DFT results

formula, system, theory, remark, result
freestanding (110)-oriented monoclinic Hf0.5Zr0.5O2 (P21/c) thin film with a thickness of 8 cation layers, "Hf and Zr planes interleaved one by one, top and bottom faces each gaining 1 O as peroxide per 38 Å² cell", r2SCAN+rVV10, not checked against measurements, "cation interlayer distance d_7,8, counted from the higher-vacuum-level face 1.242 Å"
a free-standing (101) film of 8 cation layers cut from polar orthorhombic (Pca21) HfO2, "polar axis c, with 3 HCl taken up on each face per 36 Å² cell", r2SCAN+rVV10, not checked against measurements; it may have no barrier to the lower form; only metastable, interlayer spacing between cation layers 7 and 8 (numbered from the positively polarized surface) 1.920 Å